Computed values

monoclinic O₄TiV (space group No. 14), -1.5% (001) biaxial strain, out-of-plane dimension fixed
functional: TPSS
density of states N(E) averaged over approximately EF ± 0.4 eV: 0.348 states/eV per atom
DOS spin polarization near EF: 96.74 %
highest spin magnetic moment among all atomic sites: 0.951 Bohr magnetons

monoclinic Nb₂O₈TaV (space group No. 10), under uniaxial strain of -1% in the [100] direction
functional: BLYP
remark: doubtful
density of states N(E) averaged over approximately EF ± 0.4 eV: 0.466 states/eV per atom
DOS spin polarization near EF: 31.32 %
highest spin magnetic moment among all atomic sites: 1.909 Bohr magnetons

orthorhombic B₅P₆Sc (space group No. 38)
functional: PBE+D3(BJ)
density of states N(E) averaged over approximately EF ± 0.4 eV: 0.235 states/eV per atom

monoclinic S₂TaTe₂W (space group No. 6)
functional: r2SCAN+rVV10
density of states N(E) averaged over approximately EF ± 0.4 eV: 0.357 states/eV per atom